crystal  space group  functional  remark  formation energy [eV/atom]
AlIn5N6  Pmm2, no. 25  PET-OMAD-S (machine-learned potential)  -  -0.22
KNa2PS4  I-42m, no. 121  DFT (PBEsol)  -  -0.94
SnZrYC  P-6m2, no. 187  r²SCAN+SOC  -  -0.81
TlMgO6Br  P312, no. 149  HSE06 hybrid DFT  -  -0.41
AlCuZn  Ama2, no. 40  DFT (PBEsol)  -  -0.10
GaAl3GeSb2Te  Cm, no. 8  r2SCAN meta-GGA  -  -0.26
SnCdPAs  R3m, no. 160  DFT-LDA  -  -0.03
Al6AgCuNi4  C2/m, no. 12  PET-OMat-S (machine-learned potential)  -  -0.45
TaVN  P-3m1  PET-MAD-S 1.6 (machine-learned potential)  -  -0.95
Co3NCl2I  Pm  r2SCAN meta-GGA  doubtful: it includes the strain energy of another functional's geometry  -0.28
Al3GaN3Sb  Cm, no. 8  DFT-LDA  doubtful: it includes the strain energy of another functional's geometry  -0.67
ScSbS3  R3c, no. 161  r2SCAN meta-GGA  -  -1.22
Sn2GeSi  Cm, no. 8  rSCAN  doubtful: it includes the strain energy of another functional's geometry  0.34
ZrK2F6  P-31m, no. 162  SevenNet-l3i5 (machine-learned potential)  -  -3.43
Zn4PdPt2  I4/mmm, no. 139  DFT (PBEsol)  -  -0.47
Al2InZr  I-4m2, no. 119  WC  -  -0.40
CuLiZr4  Cmmm, no. 65  PET-OMat-S (machine-learned potential)  -  0.00
TiNbGeC  P-3m1  r2SCAN meta-GGA  -  -0.76
ZnTl2La3  P-3m1, no. 164  DFT (PBEsol)  -  -0.38
TiTa5CN5  P3m1, no. 156  DFT-LDA  doubtful: it includes the strain energy of another functional's geometry  -1.41
ZrAgGa2  P4/mmm  SevenNet-l3i5 (machine-learned potential)  -  -0.39
PbSbO2I  Cmcm  DFT (PBEsol)  -  -1.21
Bi2Ti2ZrSc  I4mm, no. 107  MACE-MPA-0 (machine-learned potential)  -  -0.35
TaCa2N3  C2/c, no. 15  r²SCAN+D3(BJ)-ATM  -  -1.52